Computed values

compound; system; theory; remark; result
pair of neutral Fe and Lu atoms in vacuum; lowest electronic state found, head-on collision, vs. center-of-mass energy; scalar-relativistic CCSD(T); "not checked against measurements; less sure, as one determinant describes the pair poorly"; "minimum interatomic separation R_min in a collision at 1 eV 1.796 Å; minimum interatomic separation R_min in a collision at 3 eV 1.664 Å; minimum interatomic separation R_min in a collision at 10 eV 1.448 Å"
pair of neutral B and Ne atoms in vacuum; lowest electronic state found, head-on collision, vs. center-of-mass energy; scalar-relativistic CCSD(T); not checked against measurements; "minimum interatomic separation R_min in a collision at 1000 eV 0.2221 Å; minimum interatomic separation R_min in a collision at 3000 eV 0.1202 Å"
pair of neutral Li and V atoms in vacuum; lowest electronic state found, head-on collision, vs. center-of-mass energy; scalar-relativistic r²SCAN; "not checked against measurements; r2SCAN's free V atom has a configuration that isn't the lowest in CCSD(T)"; "minimum interatomic separation R_min in a collision at 1 eV 1.702 Å; minimum interatomic separation R_min in a collision at 3 eV 1.446 Å; minimum interatomic separation R_min in a collision at 10 eV 1.138 Å; minimum interatomic separation R_min in a collision at 30 eV 0.883 Å; minimum interatomic separation R_min in a collision at 100 eV 0.622 Å"
an isolated pair of neutral Kr and Lu atoms; lowest electronic state found, head-on collision, by centre-of-mass energy; scalar-relativistic Hartree-Fock; not checked against measurements; "minimum interatomic separation R_min in a collision at 1 eV 2.713 Å; minimum interatomic separation R_min in a collision at 3 eV 2.255 Å; minimum interatomic separation R_min in a collision at 10 eV 1.870 Å; minimum interatomic separation R_min in a collision at 30 eV 1.542 Å; minimum interatomic separation R_min in a collision at 100 eV 1.198 Å; minimum interatomic separation R_min in a collision at 300 eV 0.926 Å"
pair of neutral He and Cu atoms in vacuum; lowest electronic state found, head-on collision, vs. center-of-mass energy; scalar-relativistic MP2; not checked against measurements; "minimum interatomic separation R_min in a collision at 1000 eV 0.2232 Å; minimum interatomic separation R_min in a collision at 3000 eV 0.1239 Å"
an isolated pair of neutral Cd and La atoms; lowest electronic state found, head-on collision, by centre-of-mass energy; scalar-relativistic CCSD(T); "not checked against measurements; less sure, as one determinant describes the pair poorly"; minimum interatomic separation R_min in a collision at 3 eV 2.250 Å
pair of neutral He and Cs atoms in vacuum; lowest electronic state found, head-on collision, vs. center-of-mass energy; scalar-relativistic CCSD(T); "not checked against measurements; a point of its curve is missing"; minimum interatomic separation R_min in a collision at 3000 eV 0.1701 Å
pair of neutral Nb and Ir atoms in vacuum; lowest electronic state found, head-on collision, vs. center-of-mass energy; scalar-relativistic CCSD(T); "not checked against measurements; lacks spin-orbit coupling, which matters here"; "minimum interatomic separation R_min in a collision at 1 eV 1.661 Å; minimum interatomic separation R_min in a collision at 3 eV 1.622 Å; minimum interatomic separation R_min in a collision at 10 eV 1.525 Å; minimum interatomic separation R_min in a collision at 30 eV 1.377 Å; minimum interatomic separation R_min in a collision at 100 eV 1.162 Å"
pair of neutral H and Na atoms in vacuum; lowest electronic state found, head-on collision, vs. center-of-mass energy; scalar-relativistic ωB97M-V; not checked against measurements; "minimum interatomic separation R_min in a collision at 1 eV 1.169 Å; minimum interatomic separation R_min in a collision at 3 eV 1.041 Å; minimum interatomic separation R_min in a collision at 10 eV 0.788 Å; minimum interatomic separation R_min in a collision at 30 eV 0.518 Å; minimum interatomic separation R_min in a collision at 100 eV 0.3234 Å; minimum interatomic separation R_min in a collision at 300 eV 0.1961 Å"
pair of neutral Ni and Nb atoms in vacuum; lowest electronic state found, head-on collision, vs. center-of-mass energy; scalar-relativistic Hartree-Fock; not checked against measurements; "minimum interatomic separation R_min in a collision at 3 eV 1.993 Å; minimum interatomic separation R_min in a collision at 10 eV 1.614 Å; minimum interatomic separation R_min in a collision at 30 eV 1.286 Å; minimum interatomic separation R_min in a collision at 100 eV 1.019 Å; minimum interatomic separation R_min in a collision at 300 eV 0.803 Å; minimum interatomic separation R_min in a collision at 1000 eV 0.602 Å"
pair of neutral Nb and Ag atoms in vacuum; lowest electronic state found, head-on collision, vs. center-of-mass energy; scalar-relativistic PBE0; not checked against measurements; "minimum interatomic separation R_min in a collision at 1000 eV 0.689 Å; minimum interatomic separation R_min in a collision at 3000 eV 0.4876 Å"
system of two uncharged Cr atoms in free space; lowest electronic state found, head-on collision, vs. center-of-mass energy; scalar-relativistic MP2; not checked against measurements; "minimum interatomic separation R_min in a collision at 100 eV 0.864 Å; minimum interatomic separation R_min in a collision at 300 eV 0.685 Å; minimum interatomic separation R_min in a collision at 1000 eV 0.507 Å; minimum interatomic separation R_min in a collision at 3000 eV 0.3417 Å"